- Si(100)-2×1 saturated with coadsorbed OH and H (one pair per dimer, all OH on one side of the row), reaction O-H* + BCl3 → O-BCl2* + HCl (first ligand exchange), lateral cell size 1.18 nm²: transition-state theory on HSE06-D3(BJ)//r2SCAN+rVV10 (remark: r2SCAN+rVV10 missed its lab check on barriers) log_10 k(400 °C) for barrier crossing by the adsorbed reactant (k in s⁻¹) 5.9
- otherwise clean Si(001)-2×1, reaction SiH3* → SiH2* + H* (decomposition of an adsorbed fragment; the group's H moves to a surface Si atom that is three or more bonds from its site, and its Si atom bonds to a surface Ge atom that is bonded to its site) at the two atoms of one dimer (Si-SiH3 and Ge-H), 2.36 nm² cell: transition-state theory on HSE06-D3(BJ)//r2SCAN+rVV10 (remark: r2SCAN+rVV10 missed its lab check on barriers; a bare dimer is flat rather than buckled in some state; a lower path may exist; a spin crossing wasn't calculated; a structure isn't fully relaxed; its electronic state is in doubt) log10 of the rate constant in s⁻¹ at 400 °C 4.9, log10 of the rate constant in s⁻¹ at 600 °C 6.6, log10 of the rate constant in s⁻¹ at 800 °C 7.7, log10 of the rate constant in s⁻¹ at 1000 °C 8.5
- α-cristobalite SiO2(101) with 4.9 single silanols per nm², reaction O-H* + W(NtBu)2(NMe2)2 → O-W(NtBu)2(NMe2)* + HNMe2 (first ligand exchange), 1.63 nm² cell: transition-state theory on ωB97M-V//r2SCAN+rVV10 (remark: r2SCAN+rVV10 missed its lab check on barriers) base-10 logarithm of the rate constant (s⁻¹) at 100 °C, with the adsorbed state as the initial state 11.1, base-10 logarithm of the rate constant (s⁻¹) at 200 °C, with the adsorbed state as the initial state 11.5, base-10 logarithm of the rate constant (s⁻¹) at 300 °C, with the adsorbed state as the initial state 11.7, base-10 logarithm of the rate constant (s⁻¹) at 400 °C, with the adsorbed state as the initial state 11.9